First-principles data

Q: What does hybrid DFT (HSE06) give for monoclinic Na2Ag2NpSe4 (sodium silver neptunium selenide) (C2/m)?
A: The calculated least direct gap is 1.55 eV.